According to DFT (r2SCAN), La on Hf's site next to interstitial Cu in monoclinic HfO2 (P21/c) (charge 0) (remark: such values missed their lab check, which had only other elements; the frozen core may make Hf's shifts 10 to 20% too large) has an initial-state Hf 4f binding-energy shift from the perfect crystal (one atom 2.7 Å from the defect's centre) of -0.09 eV, an initial-state Hf 4f binding-energy shift from the perfect crystal (one atom 2.8 Å from the defect's centre) of -0.01 eV and an initial-state Hf 4f binding-energy shift from the perfect crystal (one atom 3.1 Å from the defect's centre) of -0.20 eV. At the r2SCAN+rVV10 level, the band of the Si-O stretch of OH bonded to Si (mixed with the Si-O stretch of O bonded to Ru and Si; the highest in wavenumber of 3 such; one mode per cell) at the reacting site after the step O-H* + O-Ru(C5H5)* → (O)2Ru* + CpH (earlier: RuCp2 binds at O-H and loses Cp as CpH) on OH-terminated amorphous SiO$_{2}$ (4.1 OH nm⁻²) (simulation cell of 1.5 nm²) (remark: such values missed their lab check in r2SCAN+rVV10; one small patch, and a learned potential made the glass; the product may have lower forms) shows a harmonic wavenumber of 1021 cm-1 and a harmonic wavenumber with D in place of H of 993 cm-1.